Compound  Symmetry  Case  Theory  Remark  Result  experiment
NbCoNi  Cmcm  -  DFT (PBEsol)  -  mean atomic volume 12.6 Å³/atom  -
Ir₅NiSe₈  F4̄3m  using the Co₅NiSe₈ cell parameters  PBEsol+DMFT  -  maximum long-time d-shell magnetic moment in the paramagnetic phase 0.054 μB; largest equal-time local magnetic moment of any d shell 0.982 μB; QP mass enhancement 1.041  -
InN  P42/mnm  -1.5% biaxial strain in the (001) plane, other dimensions held  B3PW91  -  computed minimum direct energy gap 1.226 eV  unstrained InN (P63mc): band gap = 0.7 eV (300 K, direct)
Ag₆CdAl  P4/mmm  -  DFT (PBEsol)  without LO-TO splitting  top zone-centre optical mode 210 cm^-1  -
Pt2AgAuGa4  Pm  +2% biaxial strain in the (010) plane  HISS+SOC  -  computed energy band gap 0.00 eV  -
lithium metaplumbate (Li₂PbO₃)  Cmc2₁  using the Li₂GeO₃ cell parameters  DFT (PBEsol)  doubtful  average high-frequency dielectric constant 5.216; polarization-averaged long-wavelength refractive index 2.284  -
OsSn₂  I4/mcm  -  DFT (PBEsol)  -  mean density of states in a window of roughly ±0.2 eV centred on E_F 0.786 states/eV per atom  -
C₁₀H₁₆N₂O₂  P1̄  -  GW (G0W0 from PBEsol)  -  computed minimum direct energy gap 5.347 eV  -